First-principles data

r²SCAN+U gives KNiGa2(PO4)3·2H2O (space group C2/c) an electron effective mass me* at 4° to [10−1] of 37 m_0. DFT (r2SCAN) gives Cu3Ni (space group C2/m) a formation energy of 0.03 eV atom⁻¹. DFT (r2SCAN) predicts that Y2Cr4Zn3C3 (space group C2/c) has an EFG Vzz (Y) of 4.44 ×10²¹ V/m² and a (Vxx − Vyy)/Vzz at the Y site of 0.62. DFT (r2SCAN) predicts that AlNiPdZr (space group P-3m1) has a stiffness coefficient c11 of 243 GPa, a stiffness coefficient c12 of 128 GPa, a stiffness coefficient c13 of 111 GPa, a stiffness coefficient c33 of 238 GPa, a stiffness coefficient c44 of 53.1 GPa and a stiffness coefficient c14 of -12.7 GPa. DFT (r2SCAN) predicts that O6Pd2V (space group P4_2/mnm) has a formation energy of -1.21 eV atom⁻¹. r²SCAN+U predicts that FeO6Ru2 (space group P4_2/mnm) has a volume of 10.5 Å³/atom. r²SCAN+rVV10 predicts that AgAuBaBi2 (space group P2_1/m) has a real part of the relative permittivity at 633 nm of 1.4 and an imaginary part of the dielectric function at 633 nm of 16. DFT (r2SCAN) predicts that Ga6SrZn2 (space group P4/mmm) has a position of the reflectivity dip of 660 nm and a reflectivity at the dip of 74 %. DFT (r2SCAN) predicts that ScTi2In (space group Cmcm) has a Ti–Ti nearest-neighbor distance of 2.87 Å and a nearest-neighbour Sc–In distance of 2.98 Å. hybrid DFT (HSE06) gives Ag2F6GaK (space group P2_1/c) a calculated smallest direct band-gap energy Eg,dir of 4.09 eV and a calculated band gap with SOC of 3.92 eV. DFT (r2SCAN) gives AgBa6Rh (space group R-3) a nearest-neighbour Ba–Rh distance of 3.08 Å and a nearest-neighbour Ba–Ag distance of 3.39 Å. hybrid DFT (HSE06) gives Tl2Cu3(SeO3)6 (space group P-1) a calculated smallest direct band-gap energy Eg,dir of 3.56 eV and a calculated band gap with SOC of 3.48 eV. DFT (r2SCAN) predicts that H3LiRa (space group Pm-3m) has an average Bader volume of Li of 3.6 Å3, an average Bader volume of Ra of 29.0 Å3 and an average Bader volume of H of 12.3 Å3. r²SCAN+U gives MgV4O10·4H2O (space group P-1) a hole mass 3° off the (010) normal of 2.4 m_0 and a m* of holes at 3° from the a-axis of 3.4 m_0. DFT (r2SCAN) predicts that PtAu2Ga6 (space group Immm) has a ⟨q_Bader⟩(Pt) of -1.37 e, a ⟨q_Bader⟩(Au) of -1.15 e and a ⟨q_Bader⟩(Ga) of 0.61 e. r²SCAN+rVV10 shifted to the HSE06 gap gives C22H26O4 (space group P-1) a refractive index at 589 nm in a direction 49° from the a axis of 1.58, a refractive index n for 589 nm light polarised at 17° to the c axis of 1.70 and a n(589 nm) at 34° from the b axis of 2.24. r²SCAN+rVV10 gives Br4InKRb2 (space group P2/m) an average Bader volume of Rb of 29.3 Å3, an average Bader volume of K of 22.3 Å3, an average Bader volume of In of 32.8 Å3 and an average Bader volume of Br of 46.4 Å3. r²SCAN shifted to the HSE06 gap predicts that Bi3Co3MgNb2 (space group Cc) has a zero-frequency electronic refractive index of 4.43, a high-frequency dielectric constant of 19.6, a refractive index n (λ = 589 nm) of 6.25, a birefringence in the long-wavelength limit of 0.017, a birefringence (λ = 589 nm) of 0.315 and an optical absorption edge at 1 μm⁻¹ (direct transitions only) of 1.55 eV. DFT (r2SCAN) gives In3LaPt (space group I4mm) an absorption cross section per particle volume (C_abs/V) for a small sphere immersed in water, 400 to 700 nm of 16 μm²/μm³ and an absorption cross section per particle volume (C_abs/V) for a small sphere immersed in water, 700 to 1350 nm of 5.3 μm²/μm³. r²SCAN+rVV10 gives C9H11ClCuN6 (space group Pmn2_1) a volume of 10.3 Å³/atom. DFT (r2SCAN) gives Ag2Au8In (space group C2/m) a (ρλ)_max (worst transport axis) of 13.7 ×10⁻¹⁶ Ω m². DFT (r2SCAN) gives As3Cd2NaZn2 (space group R-3m) a ΔE_hull of 0.0 meV per atom, a cohesive energy per atom of 2.19 eV atom⁻¹ and a crystal density of 5.49 g/cc. DFT (r2SCAN) predicts that AgCl6LiSn (space group P-31c) has a calculated band gap Eg of 2.01 eV. DFT (r2SCAN) predicts that In4O8ScSr (space group R3m) has a nearest-neighbour Sc–O distance of 2.07 Å, a nearest-neighbour In–O distance of 2.17 Å and a nearest-neighbour Sr–O distance of 2.33 Å.